crystal  symmetry  theory  density of states within about 0.4 eV of the Fermi level [states/eV per atom]
TiTa2VSi8  C2  MS0  0.415